Simulation summary

formula  symmetry  system  functional  remark  zero-phonon line (ZPL) for electron capture at q = 0 [eV]  structural relaxation energy after a defect of charge 0 captures an electron [eV]  mean phonon energy Eph for capture of an electron by the 0 charge state [meV]  lower-bound estimate of the Huang–Rhys parameter S for electron trapping in charge state 0  classical electron capture barrier ΔEb (initial charge 0) [eV]  emission linewidth at 300 K for electron capture by the 0 charge state [eV]
cubic ordered Ga0.75Al0.25P  P-43m, #215  calcium substitutional on gallium, ordered phase of the alloy  r2SCAN with HSE06 band edges  this method missed its lab check on levels  1.91  0.21  28  7.6  3.38  0.26